Crystal; Theory; Calculated density [g/cm3]; Energy relative to the most stable decomposition products [meV atom⁻¹]; E_coh [eV/atom]; N(EF) [per eV per atom]; observed
Cu3Au-type TaIr3; r2SCAN meta-GGA; 21.26; -158; 8.05; 0.29; density = 20.6 g/cm³ (approximate)